formula & symmetry & system & functional & remark & result \\
\hline
polar orthorhombic (Pca21) Hf0.5Zr0.5O2 with Ga on 12.5% of the cation sites and compensating vacancies on 3.12% of the O sites & - & σ = 0, Hf14Zr14Ga4O62 SQS (one configuration), homogeneous P reversal through Pbcm, O anions traversing the metal planes & DFT (LDA) & not checked against measurements; includes an atom's hop to another site & polarization reversal barrier 133.8 meV per formula unit; energy difference between the reversed and initial states at fixed dopant positions 17.6 meV per formula unit; P_s along c (ΔP/2) 75.5 μC cm⁻² \\
α-quartz SiO2 & P3221 & C on Si's site next to F on O's site, charge -1, atom: Si with 1 F at 1.66 Å, 3 O at 1.66 to 1.74 Å and 1 C at 2.15 Å, 1.1 Å from the defect & PBEsol ΔSCF on r2SCAN geometries & such values missed their lab check; the frozen core may make Si's shifts 10 to 20% too large & Si 2p core-level shift relative to the perfect crystal -1.28 eV \\
amorphous oxide with a metal composition of In:Ga:Zn = 3:2:1 & - & O atom (bonded to 4 In; 3.86 Å from the defect) at an O vacancy holding one H (charge +1; as H on metal; the missing O was bonded to 2 In and 2 Ga; nearest metals In at 2.0 Å, Ga at 2.3 Å, In at 2.3 Å, Ga at 2.4 Å and In at 2.9 Å) & DFT-r2SCAN & not checked against measurements; a learned potential made the glass; without the cell's charged background, about 0.2 eV higher per unit of positive charge; with the core hole its sign may differ & initial-state O 1s core-level binding energy shift relative to the O average in the defect-free film -0.15 eV; initial-state contribution to the O 1s binding energy shift, referenced to the same atom with no defect present -0.01 eV \\
monoclinic InGaZnO4 (indium gallium zinc oxide) & P2/m, #10 & defect pair of Sn incorporated on the Ga sublattice and a Zn-on-Ga antisite, cation-ordered structure, lowest-energy configuration for each charge state & DFT-HSE06 & not checked against measurements & change in defect formation energy at -1.5% volumetric strain under hydrostatic deformation, charge state 0 167 meV; change in defect formation energy at +1.5% volumetric strain under hydrostatic deformation, charge state 0 -163 meV; strain-induced shift in formation energy under -2% in-plane biaxial strain on (001), charge state q = 0 169 meV; strain-induced shift in formation energy under +2% in-plane biaxial strain on (001), charge state q = 0 -118 meV; ΔE^f (q = 0, σ ∥ [100], ε = -1%) 12 meV; ΔE^f (q = 0, σ ∥ [100], ε = +1%) -12 meV \\